compound  system  functional  remark  log10 of the rate of crossing the barrier in s⁻¹ (from the gas at 1 Torr, per free site, 25 °C)  log10 of the rate of crossing the barrier in s⁻¹ (from the gas at 1 Torr, per free site, 250 °C)  log10 of the rate of crossing the barrier in s⁻¹ (from the gas at 1 Torr, per free site, 600 °C)
Si(100)-2×1 with the dangling bond of every dimer atom saturated by one H  etch step (*Si)2(*SiH)Si(NH2) + H2O(g) → (*Si)2Si(NH2)(OH) + *SiH2 (H2O breaking the Si-Si dimer bond), 1.18 nm² supercell  transition-state theory on RPBE//r2SCAN+rVV10  r2SCAN+rVV10 missed its lab check on barriers  -24.0  -12.9  -6.9